DFT results

Ag₂NiAl₃ (P4/mmm) by HSE12s → atomic volume 14.9 Å³/atom
Ba₉TeSe₂ (C2/m) by vdW-DF3-opt2 → atomic volume 52.1 Å³/atom